Q: What does DFT-HSE06 give for NaSi2P3 [Cmc21] (temperature: 300)?
A: The highest principal lattice thermal conductivity at room temperature from the Peierls–Boltzmann equation with the HSE06 hybrid functional is 5.57 W/(m·K), the isotopically pure mean κL at room temperature (HSE06, BTE) is 4.73 W/(m·K), the 4ph share of the total scattering rate of heat-carrying phonons at room temperature (HSE06 phonon BTE) is 15.7 %, the mean free path above which phonons carry half of the heat at room temperature (Boltzmann transport, HSE06) is 62.9 nm, the 300 K lattice thermal conductivity (LTC) along a from the Peierls–Boltzmann equation using HSE06 is 3.87 W/(m·K) and the lattice thermal conductivity κb at room temperature from HSE06 BTE calculations is 5.57 W/(m·K).

Q: What does DFT-HSE06 give for rhombohedral La2O3 [R-3c, #167] (temperature: 300)?
A: The highest principal lattice thermal conductivity at room temperature from the Peierls–Boltzmann equation with the HSE06 hybrid functional is 5.96 W/(m·K), the isotopically pure mean κL at room temperature (HSE06, BTE) is 5.57 W/(m·K), the 4ph share of the total scattering rate of heat-carrying phonons at room temperature (HSE06 phonon BTE) is 4.5 %, the mean free path above which phonons carry half of the heat at room temperature (Boltzmann transport, HSE06) is 52.3 nm, the 300 K lattice thermal conductivity (LTC) along a from the Peierls–Boltzmann equation using HSE06 is 5.96 W/(m·K) and the lattice thermal conductivity κb at room temperature from HSE06 BTE calculations is 5.96 W/(m·K).

Task: estimate the DFT-HSE06 result for orthorhombic Cu2Y2O5 [Pmmn, #59] (temperature: 300) (remark: without scattering by spins).
Answer: highest principal lattice thermal conductivity at room temperature from the Peierls–Boltzmann equation with the HSE06 hybrid functional 7.11 W/(m·K), isotopically pure mean κL at room temperature (HSE06, BTE) 5.86 W/(m·K), 300 K lattice thermal conductivity (LTC) along a from the Peierls–Boltzmann equation using HSE06 5.85 W/(m·K), lattice thermal conductivity κb at room temperature from HSE06 BTE calculations 7.11 W/(m·K) and lattice thermal cond. κ_latt ∥ c (T = 300 K, HSE06, Boltzmann eq.) 4.58 W/(m·K)

Q: What does DFT-HSE06 give for chrysoberyl (Al2BeO4) (temperature: 300, grain: 20)?
A: The highest principal lattice thermal conductivity at room temperature from the Peierls–Boltzmann equation with the HSE06 hybrid functional is 34.78 W/(m·K), the isotopically pure mean κL at room temperature (HSE06, BTE) is 28.83 W/(m·K), the 4ph share of the total scattering rate of heat-carrying phonons at room temperature (HSE06 phonon BTE) is 2.8 %, the mean free path above which phonons carry half of the heat at room temperature (Boltzmann transport, HSE06) is 46.9 nm, the 300 K lattice thermal conductivity (LTC) along a from the Peierls–Boltzmann equation using HSE06 is 20.63 W/(m·K) and the lattice thermal conductivity κb at room temperature from HSE06 BTE calculations is 30.58 W/(m·K).
Measurements on it find a thermal conductivity of 23 W/(m K) (single crystal, undoped).

Task: estimate the DFT-HSE06 result for trigonal Nb6Mg3O11 [P-3m1, #164].
Answer: highest principal lattice thermal conductivity at room temperature from the Peierls–Boltzmann equation with the HSE06 hybrid functional 20.92 W/(m·K)

Task: estimate the DFT-HSE06 result for monoclinic Ir3HoO6 [C2/m, #12] (temperature: 300).
Answer: highest principal lattice thermal conductivity at room temperature from the Peierls–Boltzmann equation with the HSE06 hybrid functional 35.93 W/(m·K), isotopically pure mean κL at room temperature (HSE06, BTE) 23.31 W/(m·K), 4ph share of the total scattering rate of heat-carrying phonons at room temperature (HSE06 phonon BTE) 5.5 %, mean free path above which phonons carry half of the heat at room temperature (Boltzmann transport, HSE06) 41.5 nm, 300 K lattice thermal conductivity (LTC) along a from the Peierls–Boltzmann equation using HSE06 35.93 W/(m·K) and lattice thermal conductivity κb at room temperature from HSE06 BTE calculations 26.97 W/(m·K)

Task: estimate the DFT-HSE06 result for orthorhombic SnRh2BaO6 [Cmcm, #63] (temperature: 300).
Answer: highest principal lattice thermal conductivity at room temperature from the Peierls–Boltzmann equation with the HSE06 hybrid functional 17.52 W/(m·K), isotopically pure mean κL at room temperature (HSE06, BTE) 12.56 W/(m·K), 4ph share of the total scattering rate of heat-carrying phonons at room temperature (HSE06 phonon BTE) 4.7 %, mean free path above which phonons carry half of the heat at room temperature (Boltzmann transport, HSE06) 25.9 nm, 300 K lattice thermal conductivity (LTC) along a from the Peierls–Boltzmann equation using HSE06 16.12 W/(m·K) and lattice thermal conductivity κb at room temperature from HSE06 BTE calculations 17.52 W/(m·K)

Task: estimate the DFT-HSE06 result for orthorhombic IrGeP [Pmn21, #31] (temperature: 300).
Answer: highest principal lattice thermal conductivity at room temperature from the Peierls–Boltzmann equation with the HSE06 hybrid functional 36.99 W/(m·K), isotopically pure mean κL at room temperature (HSE06, BTE) 37.54 W/(m·K), 4ph share of the total scattering rate of heat-carrying phonons at room temperature (HSE06 phonon BTE) 3.0 %, mean free path above which phonons carry half of the heat at room temperature (Boltzmann transport, HSE06) 117.6 nm, 300 K lattice thermal conductivity (LTC) along a from the Peierls–Boltzmann equation using HSE06 36.99 W/(m·K) and lattice thermal conductivity κb at room temperature from HSE06 BTE calculations 30.69 W/(m·K)

Q: What does DFT-HSE06 give for monoclinic V2AgKTe2O12 [Cm, #8]?
A: The highest principal lattice thermal conductivity at room temperature from the Peierls–Boltzmann equation with the HSE06 hybrid functional is 2.03 W/(m·K).

Q: What does DFT-HSE06 give for SnW2O8 [P2/c]?
A: The highest principal lattice thermal conductivity at room temperature from the Peierls–Boltzmann equation with the HSE06 hybrid functional is 10.67 W/(m·K).

Task: estimate the DFT-HSE06 result for delafossite CuAlO2 [R-3m] (temperature: 300).
Answer: highest principal lattice thermal conductivity at room temperature from the Peierls–Boltzmann equation with the HSE06 hybrid functional 76.04 W/(m·K), isotopically pure mean κL at room temperature (HSE06, BTE) 61.81 W/(m·K), 4ph share of the total scattering rate of heat-carrying phonons at room temperature (HSE06 phonon BTE) 9.2 %, mean free path above which phonons carry half of the heat at room temperature (Boltzmann transport, HSE06) 89.5 nm, 300 K lattice thermal conductivity (LTC) along a from the Peierls–Boltzmann equation using HSE06 53.08 W/(m·K) and lattice thermal conductivity κb at room temperature from HSE06 BTE calculations 53.08 W/(m·K)
When it is measured, the thermal conductivity is 3.5 W/(m K) (delafossite, 298 K).

Task: estimate the HSE06+D3 result for rhombohedral InC3Te [R-3m, #166] (temperature: 300) (remark: without scattering by electrons).
Answer: highest principal lattice thermal conductivity at room temperature from the Peierls–Boltzmann equation with the HSE06 hybrid functional 164.76 W/(m·K), isotopically pure mean κL at room temperature (HSE06, BTE) 122.31 W/(m·K), 300 K lattice thermal conductivity (LTC) along a from the Peierls–Boltzmann equation using HSE06 164.76 W/(m·K), lattice thermal conductivity κb at room temperature from HSE06 BTE calculations 164.76 W/(m·K) and lattice thermal cond. κ_latt ∥ c (T = 300 K, HSE06, Boltzmann eq.) 1.24 W/(m·K)

Task: estimate the DFT-HSE06 result for tetragonal TaCu2LiS4 [P-42m, #111] (temperature: 300).
Answer: highest principal lattice thermal conductivity at room temperature from the Peierls–Boltzmann equation with the HSE06 hybrid functional 5.45 W/(m·K), isotopically pure mean κL at room temperature (HSE06, BTE) 4.29 W/(m·K), 4ph share of the total scattering rate of heat-carrying phonons at room temperature (HSE06 phonon BTE) 12.1 %, mean free path above which phonons carry half of the heat at room temperature (Boltzmann transport, HSE06) 97.7 nm, 300 K lattice thermal conductivity (LTC) along a from the Peierls–Boltzmann equation using HSE06 5.45 W/(m·K) and lattice thermal conductivity κb at room temperature from HSE06 BTE calculations 5.45 W/(m·K)

Q: What does DFT-HSE06 give for rhombohedral WBO3 [R-3c, #167] (temperature: 300) (remark: without scattering by spins)?
A: The highest principal lattice thermal conductivity at room temperature from the Peierls–Boltzmann equation with the HSE06 hybrid functional is 28.73 W/(m·K), the isotopically pure mean κL at room temperature (HSE06, BTE) is 29.12 W/(m·K), the 300 K lattice thermal conductivity (LTC) along a from the Peierls–Boltzmann equation using HSE06 is 28.73 W/(m·K), the lattice thermal conductivity κb at room temperature from HSE06 BTE calculations is 28.73 W/(m·K) and the lattice thermal cond. κ_latt ∥ c (T = 300 K, HSE06, Boltzmann eq.) is 28.31 W/(m·K).

Q: What does DFT-HSE06 give for tetragonal ZnCuO2 [P42/mmc, #131] (temperature: 300) (remark: without scattering by spins)?
A: The highest principal lattice thermal conductivity at room temperature from the Peierls–Boltzmann equation with the HSE06 hybrid functional is 40.47 W/(m·K), the isotopically pure mean κL at room temperature (HSE06, BTE) is 33.99 W/(m·K), the 300 K lattice thermal conductivity (LTC) along a from the Peierls–Boltzmann equation using HSE06 is 40.47 W/(m·K), the lattice thermal conductivity κb at room temperature from HSE06 BTE calculations is 40.47 W/(m·K) and the lattice thermal cond. κ_latt ∥ c (T = 300 K, HSE06, Boltzmann eq.) is 15.51 W/(m·K).

Q: What does DFT-HSE06 give for cubic Be3ZnSe4 [P-43m, #215] (temperature: 300)?
A: The highest principal lattice thermal conductivity at room temperature from the Peierls–Boltzmann equation with the HSE06 hybrid functional is 28.64 W/(m·K), the isotopically pure mean κL at room temperature (HSE06, BTE) is 33.12 W/(m·K), the 4ph share of the total scattering rate of heat-carrying phonons at room temperature (HSE06 phonon BTE) is 6.1 %, the mean free path above which phonons carry half of the heat at room temperature (Boltzmann transport, HSE06) is 165.1 nm, the 300 K lattice thermal conductivity (LTC) along a from the Peierls–Boltzmann equation using HSE06 is 28.64 W/(m·K) and the lattice thermal conductivity κb at room temperature from HSE06 BTE calculations is 28.64 W/(m·K).

Q: What does DFT-HSE06 give for monoclinic MoGeAs [Cm, #8] (temperature: 300)?
A: The highest principal lattice thermal conductivity at room temperature from the Peierls–Boltzmann equation with the HSE06 hybrid functional is 22.92 W/(m·K), the isotopically pure mean κL at room temperature (HSE06, BTE) is 23.78 W/(m·K), the 4ph share of the total scattering rate of heat-carrying phonons at room temperature (HSE06 phonon BTE) is 2.9 %, the mean free path above which phonons carry half of the heat at room temperature (Boltzmann transport, HSE06) is 72.7 nm, the 300 K lattice thermal conductivity (LTC) along a from the Peierls–Boltzmann equation using HSE06 is 22.24 W/(m·K) and the lattice thermal conductivity κb at room temperature from HSE06 BTE calculations is 22.92 W/(m·K).

Task: estimate the DFT-HSE06 result for wurtzite MgS (temperature: 300).
Answer: highest principal lattice thermal conductivity at room temperature from the Peierls–Boltzmann equation with the HSE06 hybrid functional 40.59 W/(m·K), isotopically pure mean κL at room temperature (HSE06, BTE) 41.60 W/(m·K), 4ph share of the total scattering rate of heat-carrying phonons at room temperature (HSE06 phonon BTE) 13.9 %, mean free path above which phonons carry half of the heat at room temperature (Boltzmann transport, HSE06) 68.4 nm, 300 K lattice thermal conductivity (LTC) along a from the Peierls–Boltzmann equation using HSE06 38.68 W/(m·K) and lattice thermal conductivity κb at room temperature from HSE06 BTE calculations 38.68 W/(m·K)

Task: estimate the DFT-HSE06 result for rhombohedral Zn7O6S [R3, #146] (temperature: 300).
Answer: highest principal lattice thermal conductivity at room temperature from the Peierls–Boltzmann equation with the HSE06 hybrid functional 22.30 W/(m·K), isotopically pure mean κL at room temperature (HSE06, BTE) 23.06 W/(m·K), 4ph share of the total scattering rate of heat-carrying phonons at room temperature (HSE06 phonon BTE) 7.6 %, mean free path above which phonons carry half of the heat at room temperature (Boltzmann transport, HSE06) 182.0 nm, 300 K lattice thermal conductivity (LTC) along a from the Peierls–Boltzmann equation using HSE06 21.80 W/(m·K) and lattice thermal conductivity κb at room temperature from HSE06 BTE calculations 21.80 W/(m·K)

Q: What does DFT-HSE06 give for NaAuO2 [C2/m] (temperature: 300)?
A: The highest principal lattice thermal conductivity at room temperature from the Peierls–Boltzmann equation with the HSE06 hybrid functional is 39.08 W/(m·K), the isotopically pure mean κL at room temperature (HSE06, BTE) is 15.45 W/(m·K), the 4ph share of the total scattering rate of heat-carrying phonons at room temperature (HSE06 phonon BTE) is 15.6 %, the mean free path above which phonons carry half of the heat at room temperature (Boltzmann transport, HSE06) is 37.8 nm, the 300 K lattice thermal conductivity (LTC) along a from the Peierls–Boltzmann equation using HSE06 is 2.86 W/(m·K) and the lattice thermal conductivity κb at room temperature from HSE06 BTE calculations is 39.08 W/(m·K).

Q: What does DFT-HSE06 give for BeGeN2 [I-42d] (temperature: 300)?
A: The highest principal lattice thermal conductivity at room temperature from the Peierls–Boltzmann equation with the HSE06 hybrid functional is 91.67 W/(m·K), the isotopically pure mean κL at room temperature (HSE06, BTE) is 99.80 W/(m·K), the 4ph share of the total scattering rate of heat-carrying phonons at room temperature (HSE06 phonon BTE) is 1.2 %, the mean free path above which phonons carry half of the heat at room temperature (Boltzmann transport, HSE06) is 263.3 nm, the 300 K lattice thermal conductivity (LTC) along a from the Peierls–Boltzmann equation using HSE06 is 77.32 W/(m·K) and the lattice thermal conductivity κb at room temperature from HSE06 BTE calculations is 77.32 W/(m·K).

Q: What does DFT-HSE06 give for orthorhombic GaO [Imm2, #44] (temperature: 300)?
A: The highest principal lattice thermal conductivity at room temperature from the Peierls–Boltzmann equation with the HSE06 hybrid functional is 48.30 W/(m·K), the isotopically pure mean κL at room temperature (HSE06, BTE) is 37.40 W/(m·K), the 4ph share of the total scattering rate of heat-carrying phonons at room temperature (HSE06 phonon BTE) is 7.9 %, the mean free path above which phonons carry half of the heat at room temperature (Boltzmann transport, HSE06) is 87.1 nm, the 300 K lattice thermal conductivity (LTC) along a from the Peierls–Boltzmann equation using HSE06 is 48.30 W/(m·K) and the lattice thermal conductivity κb at room temperature from HSE06 BTE calculations is 26.36 W/(m·K).

Q: What does DFT-HSE06 give for PtGeO4 [Fdd2] (temperature: 300)?
A: The highest principal lattice thermal conductivity at room temperature from the Peierls–Boltzmann equation with the HSE06 hybrid functional is 53.66 W/(m·K), the isotopically pure mean κL at room temperature (HSE06, BTE) is 38.77 W/(m·K), the 4ph share of the total scattering rate of heat-carrying phonons at room temperature (HSE06 phonon BTE) is 5.3 %, the mean free path above which phonons carry half of the heat at room temperature (Boltzmann transport, HSE06) is 91.5 nm, the 300 K lattice thermal conductivity (LTC) along a from the Peierls–Boltzmann equation using HSE06 is 29.80 W/(m·K) and the lattice thermal conductivity κb at room temperature from HSE06 BTE calculations is 29.80 W/(m·K).

Q: What does DFT-HSE06 give for hexagonal Sn3ZnMgO8 [P63mc, #186] (temperature: 300)?
A: The highest principal lattice thermal conductivity at room temperature from the Peierls–Boltzmann equation with the HSE06 hybrid functional is 13.01 W/(m·K), the isotopically pure mean κL at room temperature (HSE06, BTE) is 11.24 W/(m·K), the 4ph share of the total scattering rate of heat-carrying phonons at room temperature (HSE06 phonon BTE) is 3.8 %, the mean free path above which phonons carry half of the heat at room temperature (Boltzmann transport, HSE06) is 99.4 nm, the 300 K lattice thermal conductivity (LTC) along a from the Peierls–Boltzmann equation using HSE06 is 13.01 W/(m·K) and the lattice thermal conductivity κb at room temperature from HSE06 BTE calculations is 13.01 W/(m·K).

Task: estimate the DFT-HSE06 result for post-perovskite PtCaO3 (temperature: 300).
Answer: highest principal lattice thermal conductivity at room temperature from the Peierls–Boltzmann equation with the HSE06 hybrid functional 46.53 W/(m·K), isotopically pure mean κL at room temperature (HSE06, BTE) 27.12 W/(m·K), 4ph share of the total scattering rate of heat-carrying phonons at room temperature (HSE06 phonon BTE) 4.8 %, mean free path above which phonons carry half of the heat at room temperature (Boltzmann transport, HSE06) 46.2 nm, 300 K lattice thermal conductivity (LTC) along a from the Peierls–Boltzmann equation using HSE06 46.53 W/(m·K) and lattice thermal conductivity κb at room temperature from HSE06 BTE calculations 11.58 W/(m·K)

Task: estimate the DFT-HSE06 result for columbite-type V2ZnO6 (temperature: 300).
Answer: highest principal lattice thermal conductivity at room temperature from the Peierls–Boltzmann equation with the HSE06 hybrid functional 3.10 W/(m·K), isotopically pure mean κL at room temperature (HSE06, BTE) 2.17 W/(m·K), 4ph share of the total scattering rate of heat-carrying phonons at room temperature (HSE06 phonon BTE) 12.4 %, mean free path above which phonons carry half of the heat at room temperature (Boltzmann transport, HSE06) 5.0 nm, 300 K lattice thermal conductivity (LTC) along a from the Peierls–Boltzmann equation using HSE06 1.75 W/(m·K) and lattice thermal conductivity κb at room temperature from HSE06 BTE calculations 1.59 W/(m·K)

Q: What does DFT-HSE06 give for monoclinic Mo2Al2BiSmO12 [Pc, #7]?
A: The highest principal lattice thermal conductivity at room temperature from the Peierls–Boltzmann equation with the HSE06 hybrid functional is 3.61 W/(m·K).

Task: estimate the DFT-HSE06 result for orthorhombic RhAlZnO4 [Imma, #74] (temperature: 300).
Answer: highest principal lattice thermal conductivity at room temperature from the Peierls–Boltzmann equation with the HSE06 hybrid functional 49.18 W/(m·K), isotopically pure mean κL at room temperature (HSE06, BTE) 45.19 W/(m·K), 4ph share of the total scattering rate of heat-carrying phonons at room temperature (HSE06 phonon BTE) 3.4 %, mean free path above which phonons carry half of the heat at room temperature (Boltzmann transport, HSE06) 187.9 nm, 300 K lattice thermal conductivity (LTC) along a from the Peierls–Boltzmann equation using HSE06 39.50 W/(m·K) and lattice thermal conductivity κb at room temperature from HSE06 BTE calculations 49.18 W/(m·K)

Q: What does DFT-HSE06 give for trigonal SnGa5KP6 [P3m1, #156] (temperature: 300)?
A: The highest principal lattice thermal conductivity at room temperature from the Peierls–Boltzmann equation with the HSE06 hybrid functional is 19.01 W/(m·K), the isotopically pure mean κL at room temperature (HSE06, BTE) is 14.42 W/(m·K), the 4ph share of the total scattering rate of heat-carrying phonons at room temperature (HSE06 phonon BTE) is 13.7 %, the mean free path above which phonons carry half of the heat at room temperature (Boltzmann transport, HSE06) is 65.2 nm, the 300 K lattice thermal conductivity (LTC) along a from the Peierls–Boltzmann equation using HSE06 is 19.01 W/(m·K) and the lattice thermal conductivity κb at room temperature from HSE06 BTE calculations is 19.01 W/(m·K).

Task: estimate the DFT-HSE06 result for monoclinic AlGaBaLi2O2N2 [P2/m, #10] (temperature: 300).
Answer: highest principal lattice thermal conductivity at room temperature from the Peierls–Boltzmann equation with the HSE06 hybrid functional 9.74 W/(m·K), isotopically pure mean κL at room temperature (HSE06, BTE) 5.50 W/(m·K), 4ph share of the total scattering rate of heat-carrying phonons at room temperature (HSE06 phonon BTE) 7.0 %, mean free path above which phonons carry half of the heat at room temperature (Boltzmann transport, HSE06) 27.3 nm, 300 K lattice thermal conductivity (LTC) along a from the Peierls–Boltzmann equation using HSE06 3.36 W/(m·K) and lattice thermal conductivity κb at room temperature from HSE06 BTE calculations 9.74 W/(m·K)

Q: What does DFT-HSE06 give for tetragonal Be4CdTe5 [P-4m2, #115] (temperature: 300)?
A: The highest principal lattice thermal conductivity at room temperature from the Peierls–Boltzmann equation with the HSE06 hybrid functional is 15.43 W/(m·K), the isotopically pure mean κL at room temperature (HSE06, BTE) is 13.72 W/(m·K), the 4ph share of the total scattering rate of heat-carrying phonons at room temperature (HSE06 phonon BTE) is 9.1 %, the mean free path above which phonons carry half of the heat at room temperature (Boltzmann transport, HSE06) is 63.9 nm, the 300 K lattice thermal conductivity (LTC) along a from the Peierls–Boltzmann equation using HSE06 is 15.43 W/(m·K) and the lattice thermal conductivity κb at room temperature from HSE06 BTE calculations is 15.43 W/(m·K).

Task: estimate the DFT-HSE06 result for tetragonal AlCoBeO4 [P4122, #91] (temperature: 300).
Answer: highest principal lattice thermal conductivity at room temperature from the Peierls–Boltzmann equation with the HSE06 hybrid functional 46.80 W/(m·K), isotopically pure mean κL at room temperature (HSE06, BTE) 44.48 W/(m·K), 4ph share of the total scattering rate of heat-carrying phonons at room temperature (HSE06 phonon BTE) 1.6 %, mean free path above which phonons carry half of the heat at room temperature (Boltzmann transport, HSE06) 103.8 nm, 300 K lattice thermal conductivity (LTC) along a from the Peierls–Boltzmann equation using HSE06 43.12 W/(m·K) and lattice thermal conductivity κb at room temperature from HSE06 BTE calculations 43.12 W/(m·K)